Computed values

DFT (r2SCAN) run on m-ZrO2, Sc at the Zr position next to Sc at the Zr position, defect charge of 0 (remark: such values missed their lab check) finished: initial-state ΔBE(O 1s) vs. defect-free crystal (single atom at r = 4.1 Å from defect center) = -0.18 eV, initial-state ΔBE(O 1s) vs. defect-free crystal (single atom at r = 4.6 Å from defect center) = 0.18 eV, initial-state ΔBE(O 1s) vs. defect-free crystal (single atom at r = 4.9 Å from defect center) = 0.25 eV
DFT (r2SCAN) run on alpha-Al2O3 (R-3c), H in an interstitial position next to Ca at the Al position, defect charge of 0 (remark: such values missed their lab check) finished: initial-state ΔBE(O 1s) vs. defect-free crystal (single atom at r = 2.8 Å from defect center) = -0.76 eV, initial-state ΔBE(O 1s) vs. defect-free crystal (single atom at r = 3.3 Å from defect center) = 0.10 eV, initial-state O 1s BE shift vs. pristine bulk (one atom at 3.4 Å from the defect center, lower-valued of 2 distinct environments there) = -0.84 eV, initial-state O 1s core-level shift (CLS, binding-energy scale) from pristine bulk for one atom in the shell 3.4 Å from the defect center, higher in value of the shell's 2 site classes = 0.19 eV, initial-state ΔBE(O 1s) vs. defect-free crystal (single atom at r = 4.8 Å from defect center) = -0.31 eV, initial-state ΔBE(O 1s) vs. defect-free crystal (single atom at r = 5.3 Å from defect center) = -0.34 eV
DFT (r2SCAN) run on A-type La2O3, H in an interstitial position next to Si at the La position, defect charge of 0 (remark: such values missed their lab check) finished: initial-state O 1s core-level binding-energy shift relative to the perfect crystal, averaged over 2 atoms 4.2 Å from the defect center = 0.00 eV, initial-state ΔBE(O 1s) vs. defect-free crystal (single atom at r = 4.9 Å from defect center) = 0.05 eV, initial-state ΔBE(O 1s) vs. defect-free crystal (single atom at r = 5.5 Å from defect center) = -0.32 eV
DFT (r2SCAN) run on monoclinic HfO2 (P2_1/c), W at the Hf position next to Si at the Hf position, defect charge of +2 (remark: such values missed their lab check) finished: initial-state ΔBE(O 1s) vs. defect-free crystal (single atom at r = 1.5 Å from defect center) = 0.89 eV, initial-state ΔBE(O 1s) vs. defect-free crystal (single atom at r = 1.6 Å from defect center) = 0.37 eV, initial-state ΔBE(O 1s) vs. defect-free crystal (single atom at r = 2.0 Å from defect center) = 0.92 eV, initial-state O 1s BE shift vs. pristine bulk (one atom at 2.4 Å from the defect center, lower-valued of 2 distinct environments there) = 0.65 eV, initial-state O 1s core-level shift (CLS, binding-energy scale) from pristine bulk for one atom in the shell 2.4 Å from the defect center, higher in value of the shell's 2 site classes = 1.04 eV, initial-state ΔBE(O 1s) vs. defect-free crystal (single atom at r = 2.7 Å from defect center) = 0.85 eV
DFT (r2SCAN) run on HfZrO4 (Pc), Sr on Hf's site, polar orthorhombic phase, Hf and Zr in alternate (001) planes, charge 0 (remark: such values missed their lab check) finished: initial-state ΔBE(O 1s) vs. defect-free crystal (single atom at r = 2.3 Å from defect center) = -0.45 eV, mean O 1s BE shift vs. defect-free bulk in the initial-state approximation (2 atoms 2.4 Å from the defect centre, lower-valued of 2 groups at this distance) = -0.48 eV, initial-state O 1s core-level shift (CLS, binding-energy scale) from pristine bulk for one atom in the shell 2.4 Å from the defect center, higher in value of the shell's 2 site classes = -0.33 eV, initial-state ΔBE(O 1s) vs. defect-free crystal (single atom at r = 2.5 Å from defect center) = -0.58 eV, initial-state O 1s BE shift vs. pristine bulk (one atom at 2.6 Å from the defect center, lower-valued of 2 distinct environments there) = -0.42 eV, initial-state O 1s core-level shift (CLS, binding-energy scale) from pristine bulk for one atom in the shell 2.6 Å from the defect center, higher in value of the shell's 2 site classes = 3.11 eV
DFT (r2SCAN) run on cubic Y2O3, interstitial O next to Ge at the Y position, charge state +1, at the Y site coordinated by 6 O at 2.25–2.33 Å (remark: such values missed their lab check) finished: initial-state ΔBE(O 1s) vs. defect-free crystal (single atom at r = 1.0 Å from defect center) = 3.40 eV, initial-state ΔBE(O 1s) vs. defect-free crystal (single atom at r = 2.0 Å from defect center) = 0.93 eV, initial-state ΔBE(O 1s) vs. defect-free crystal (single atom at r = 2.1 Å from defect center) = 2.69 eV, initial-state O 1s BE shift vs. pristine bulk (one atom at 2.2 Å from the defect center, lower-valued of 2 distinct environments there) = 0.93 eV, initial-state O 1s core-level shift (CLS, binding-energy scale) from pristine bulk for one atom in the shell 2.2 Å from the defect center, higher in value of the shell's 2 site classes = 1.17 eV, initial-state ΔBE(O 1s) vs. defect-free crystal (single atom at r = 2.6 Å from defect center) = 1.20 eV
DFT (r2SCAN) run on alpha-quartz SiO2 (P3_221), O-site vacancy next to Hf at the Si position, defect charge of +2 (remark: such values missed their lab check; an unsure alignment) finished: initial-state ΔBE(O 1s) vs. defect-free crystal (single atom at r = 2.4 Å from defect center) = 1.05 eV, initial-state O 1s BE shift vs. pristine bulk (one atom at 2.7 Å from the defect center, lower-valued of 2 distinct environments there) = 0.92 eV, initial-state O 1s core-level shift (CLS, binding-energy scale) from pristine bulk for one atom in the shell 2.7 Å from the defect center, higher in value of the shell's 2 site classes = 1.69 eV, initial-state ΔBE(Si 2p) vs. defect-free crystal (single atom at r = 2.9 Å from defect center) = 2.23 eV, initial-state ΔBE(O 1s) vs. defect-free crystal (single atom at r = 2.9 Å from defect center) = 1.80 eV, initial-state ΔBE(O 1s) vs. defect-free crystal (single atom at r = 3.0 Å from defect center) = 0.88 eV
DFT (r2SCAN) run on beta-Ga2O3 (C2/m), C on O's site next to Li on Ga's site, charge +2, on the O site with 3 Ga at 1.84 to 1.94 Å, the O site with 4 Ga at 1.87 to 2.07 Å and the Ga site with 6 O at 1.94 to 2.08 Å (remark: such values missed their lab check) finished: initial-state ΔBE(O 1s) vs. defect-free crystal (single atom at r = 0.7 Å from defect center) = 2.02 eV, initial-state ΔBE(O 1s) vs. defect-free crystal (single atom at r = 2.0 Å from defect center) = 2.48 eV, initial-state ΔBE(O 1s) vs. defect-free crystal (single atom at r = 2.4 Å from defect center) = 0.62 eV, initial-state ΔBE(O 1s) vs. defect-free crystal (single atom at r = 2.8 Å from defect center) = -0.22 eV, initial-state ΔBE(O 1s) vs. defect-free crystal (single atom at r = 2.9 Å from defect center) = 0.61 eV, initial-state ΔBE(O 1s) vs. defect-free crystal (single atom at r = 3.0 Å from defect center) = 0.69 eV
DFT (r2SCAN) run on hafnon (HfSiO4), Ti at the Hf position next to N at the O position, defect charge of +1 (remark: such values missed their lab check) finished: initial-state ΔBE(O 1s) vs. defect-free crystal (single atom at r = 2.9 Å from defect center) = 0.57 eV, initial-state ΔBE(O 1s) vs. defect-free crystal (single atom at r = 3.1 Å from defect center) = 0.52 eV, initial-state ΔBE(Si 2p) vs. defect-free crystal (single atom at r = 3.1 Å from defect center) = 0.84 eV, initial-state ΔBE(O 1s) vs. defect-free crystal (single atom at r = 3.4 Å from defect center) = 0.23 eV, initial-state ΔBE(O 1s) vs. defect-free crystal (single atom at r = 3.5 Å from defect center) = 0.27 eV, initial-state ΔBE(Si 2p) vs. defect-free crystal (single atom at r = 3.8 Å from defect center) = 0.45 eV